Computed values

1. TaNbCP (P-6m2): DFT-PBEsol E_f -0.12 eV atom⁻¹
2. Co3Sn2S2 (#166), neutral Co vacancy, 28-atom supercell, referenced to the pure elements: WC (remark: doubtful: it includes the strain energy of another functional's geometry) formation energy E_f 0.72 eV
3. RuCuAl4 (#97): vdW-DF-cx calculated band gap Eg 0.00 eV
4. CdZnO2(11-20) surface (#156), 3.4 Å thick: PBE+D4 valence band maximum below the vacuum level 5.90 eV
5. SnSSe (Pm), sheet, 1 layer: HSE06@PBE electron affinity χ 5.02 eV
6. AuGa2 (Fm-3m), (111) surface, 14.3 Å film: DFT-PBEsol DOS near EF (about ±0.2 eV) 0.397 states/eV per atom
7. B1 MgO: DFT (r2SCAN) calculated Eg^dir 5.358 eV [measured: band gap 7.7 eV (rock salt)]
8. MoGeC2(11-20) surface (#156), 6.4 Å thick: DFT (r2SCAN) electron affinity χ 4.66 eV
9. InGaNAs (#160), neutral Ga on the In site, 28-atom supercell, referenced to the pure elements: DFT-PBE formation energy E_f 0.02 eV
10. Fe2Pt8CoNi5 (I-42m): DFT-PBE E_f -0.12 eV atom⁻¹
11. Ti3NbAl2C2(11-20) surface (#156), 6.1 Å thick: DFT-PBE work function Φ 3.32 eV
12. CdHgZnS3(11-20) surface (#156), 8.0 Å thick: DFT-PBEsol valence band maximum below the vacuum level 5.90 eV
13. orthorhombic tridymite (SiO2) (#20), (110) slab, 4.4 Å thick: hybrid DFT (HSE06) valence band maximum below the vacuum level 9.62 eV [measured: SiO2 (amorphous): ionisation energy 9.4 eV]
14. In2AlAs3 (#119), neutral Al on the In site, 30-atom supercell, referenced to the pure elements: PET-OMat-S (machine-learned potential) formation energy E_f -0.46 eV
15. SnGeSi6O16 (C2/m): SevenNet-0+D3(BJ) (machine-learned potential) atomic volume 8.6 Å³/atom
16. MgCdSe2 (#160): DFT-PBEsol E_f -0.88 eV atom⁻¹
17. rock-salt TiC(110) surface (#225), 7.7 Å thick: DFT (LDA) (remark: doubtful: it includes the strain energy of another functional's geometry) surface energy σ 4.11 J/m^2 [measured: TiC (Fm-3m): mean surface energy 1.19 J/m² (polycrystal)]
18. K2TaNbO6 (#225), Ca atom occupying a K lattice site, 1/6 substitution: DFT-PBE energy of substitution -1.82 eV
19. Ti2VFe3 (#164): rSCAN (remark: doubtful: it includes the strain energy of another functional's geometry) mixing energy relative to TiFe and VFe in the Pm-3m structure -32.08 meV atom⁻¹
20. Ni2GeSi (Pmc21): PET-OMat-S (machine-learned potential) polycrystalline shear modulus in the Voigt-Reuss-Hill approximation 55.97 GPa, VRH-averaged elastic modulus E 149.1 GPa, Poisson's ratio (Voigt–Reuss–Hill average) 0.332, polycrystalline longitudinal elastic wave velocity vl 5.626 km s⁻¹, speed of sound (shear waves, polycrystal) 2.823 km s⁻¹, ΘD (elastic) 402.0 K
21. MgZn3O4 (Cm): DFT-PBEsol E_f -1.77 eV atom⁻¹
22. GeTiO3 (R-3), sheet, 2 layers: DFT (LDA) cleaving energy 0.28 J/m^2
23. YScN2(110) surface (#123), 11.7 Å thick: PW91 electron affinity χ 3.18 eV
24. Ti2Ni2GeSi (Pmn21): DFT-PBE DOS near EF (about ±0.4 eV) 0.504 states/eV per atom